Simulation summary

With RPBE//rev-vdW-DF2, we obtain for the dissociation of adsorbed AlFI2 into adsorbed AlI2 and F on the Al/Rh-terminated RhAl(110) surface (remark: only an estimate, as no saddle converged) a transition-state energy relative to the gas-phase reactant of -0.80 eV.